LuCuO₂ (P6₃/mmc) by r2SCAN+D3(BJ) => V/N 14.3 Å³/atom
NaZnSO₄F (C2/c) by GGA-PBEsol => calculated bandgap 4.44 eV
Cu₂GaBiO₆ (R3) by GGA-PBEsol => lowest zone-center optical phonon frequency (negative if imaginary) 83.98 cm^-1
Ga₃AlN₃P (R3m) by WC (remark: doubtful: the gap is so narrow that the bands may be inverted) => reciprocal of the direction-averaged inverse hole effective mass 0.349 m0
BeZnSi₂Sb₂P₂ (C2) by GGA-PBEsol => bulk modulus K 74 GPa
Ti₂MoAlN₂ (Imm2), P = 4 GPa by r²SCAN => calculated bandgap 0.00 eV
Mn₂CoGa (F-43m) by HSE => D(E) averaged from about 0.2 eV below to about 0.2 eV above EF 0.535 states/eV per atom, electron spin polarization in an energy window around EF -55.90 %, maximum spin magnetic moment on a single atom 4.237 Bohr magnetons
ZrV2C2 (Immm), on the lattice of TiV2C2 by GGA-PBEsol => D(E) averaged from about 0.2 eV below to about 0.2 eV above EF 0.387 states/eV per atom
PtNi₇ (Fm-3m) by HSE => calculated bandgap 0.00 eV
delafossite PdCoO₂ (R-3m), P = 7.5 GPa by DFT-LDA => D(E) averaged from about 0.2 eV below to about 0.2 eV above EF 0.139 states/eV per atom
YMgB₄ (P6/mmm), superlattice period 2 + 2 by r²SCAN (remark: doubtful) => electron-phonon resistivity at 300 K 26.3 μΩ·cm
YCo₂Ge₂ (I4/mmm), (001) plane strained biaxially by -1.5% by HSE (remark: without LO-TO splitting) => highest phonon wavenumber at q = 0 (without LO–TO splitting) 332 cm^-1
2H-MoTe2 (P63/mmc), +1% biaxial strain in the (0001) plane by PBEsol on HSE06 bands + SOC (remark: doubtful) => orientation-averaged electron mobility at 300 K 69.69 cm²/(V s), mean electron mobility in the plane of strain at 300 K 92.22 cm²/(V s), out-of-plane electron mobility at 300 K under in-plane strain 24.63 cm²/(V s)
MAX-phase Ta₂GaC, uniaxially strained by +2.4% along [1-100] by HSE (remark: without LO-TO splitting) => highest phonon wavenumber at q = 0 (without LO–TO splitting) 697 cm^-1
Ba₂SnO₄ (Fddd) by HSE => calculated lowest direct bandgap 4.286 eV, reciprocal of the direction-averaged inverse hole effective mass 1.565 m0, Voigt–Reuss–Hill shear modulus 22.43 GPa, VRH-averaged elastic modulus E 60.44 GPa, VRH Poisson's ratio 0.347, longitudinal sound speed in the polycrystalline material 4.221 km/s
MgYZr₂C (P4/mmm) by GGA-PBEsol => D(E) averaged from about 0.2 eV below to about 0.2 eV above EF 0.740 states/eV per atom, Voigt–Reuss–Hill shear modulus 73.21 GPa, VRH-averaged elastic modulus E 178.0 GPa, c11 232.3 GPa, c12 59.66 GPa, c13 38.16 GPa